Simulation summary

tetragonal LaYAgCu (space group P4mm, No. 99), Fe(Cu), site fraction 1/8; vdW-DF2; density of states within about 0.4 eV of the Fermi level 0.946 states/eV per atom
triclinic WSnTe4 (space group P1, No. 1); rVV10; density of states within about 0.4 eV of the Fermi level 0.604 states/eV per atom; shear modulus (Hill average) 12.37 GPa; Young's modulus (Hill average) 32.95 GPa; Poisson's ratio (Hill average) 0.332
Sr2Cu (space group C2/m), neutral Cu vacancy, 36-atom cell; SOGGA; density of states within about 0.4 eV of the Fermi level 0.862 states/eV per atom
tetragonal TiRuAgAl (space group I-4m2, No. 119); rev-vdW-DF2; density of states within about 0.4 eV of the Fermi level 0.778 states/eV per atom
hexagonal Hf3Ti7Ga3Sb3 (space group P-62m, No. 189), Ga(Sb)⁰, calculated in a cell of 32 atoms; TM; density of states within about 0.4 eV of the Fermi level 0.745 states/eV per atom
monoclinic Zr2TiPdNi3P4 (space group Pm, No. 6); r2SCAN; density of states within about 0.4 eV of the Fermi level 0.356 states/eV per atom; energy of mixing from Zr3PdNi3P4 and Ti3PdNi3P4 in the Pm structure 13.74 meV/atom
orthorhombic TaIrSi (space group Pnma, No. 62), Sb(Si), site fraction 1/8; PBEsol; density of states within about 0.4 eV of the Fermi level 0.369 states/eV per atom
tetragonal Ta8PdIr23 (space group P4/mmm, No. 123); mBEEF; density of states within about 0.4 eV of the Fermi level 0.375 states/eV per atom